First-principles data

Compound	Space group	Method	Remark	Result
Mn4Si7	P-4c2	hybrid DFT (HSE06)	the magnetic order is undecided	largest local moment 2.44 μ_B; net magnetization 0.00 T
B4 Mn3 Zn1	Pmmm, #47	DFT (r2SCAN)	-	largest local moment 2.80 μ_B; net magnetization 0.00 T; Fermi-level spin polarization magnitude 0.00 %; ferromagnetic stabilization energy relative to the lowest competing magnetic order -98 meV per magnetic atom
calcite-type CrBO3	-	DFT (r2SCAN)	-	largest local moment 2.44 μ_B; net magnetization 0.00 T; ferromagnetic stabilization energy relative to the lowest competing magnetic order -3 meV per magnetic atom
Fe1 Ge2 O7 Y1	C2/m, #12	r2SCAN+U	-	largest local moment 4.01 μ_B; net magnetization 0.00 T; ferromagnetic stabilization energy relative to the lowest competing magnetic order -18 meV per magnetic atom
ZnTi4Se8I	R3m	r2SCAN+rVV10	the magnetic order is undecided	largest local moment 0.29 μ_B; net magnetization 0.02 T; Fermi-level spin polarization magnitude 36 %; ferromagnetic stabilization energy relative to the lowest competing magnetic order 1 meV per magnetic atom
K8Ba3CdIr4O16	C2	r2SCANh	-	largest local moment 1.17 μ_B; net magnetization 0.00 T; ferromagnetic stabilization energy relative to the lowest competing magnetic order -5 meV per magnetic atom
Al3 Au2 O6	P-62m, #189	DFT (r2SCAN)	-	largest local moment 0.13 μ_B; net magnetization 0.02 T; Fermi-level spin polarization magnitude 54 %; ferromagnetic stabilization energy relative to the lowest competing magnetic order 17 meV per magnetic atom
Cu1 O4 Sr2	P-1, #2	r2SCAN+U+rVV10	-	largest local moment 0.57 μ_B; net magnetization 0.00 T; ferromagnetic stabilization energy relative to the lowest competing magnetic order -145 meV per magnetic atom
Fe1 Mn1 Nb2 Ru1 Si1	P21/m, #11	DFT (r2SCAN)	-	largest local moment 2.64 μ_B; net magnetization 0.00 T; Fermi-level spin polarization magnitude 0.00 %; ferromagnetic stabilization energy relative to the lowest competing magnetic order -14 meV per magnetic atom
F6 Pd1 Sn1	R-3, #148	DFT (r2SCAN)	-	largest local moment 1.46 μ_B; net magnetization 0.00 T; ferromagnetic stabilization energy relative to the lowest competing magnetic order -5 meV per magnetic atom
Ba1 Ge1 Y1	P4/nmm, #129	DFT (r2SCAN)	-	largest local moment 0.30 μ_B; net magnetization 0.00 T; Fermi-level spin polarization magnitude 0.00 %; ferromagnetic stabilization energy relative to the lowest competing magnetic order -5.1 meV per magnetic atom
La3AlTiS7	P63	DFT (r2SCAN)	the magnetic order is undecided	largest local moment 1.22 μ_B; net magnetization 0.08 T; ferromagnetic stabilization energy relative to the lowest competing magnetic order 0.0 meV per magnetic atom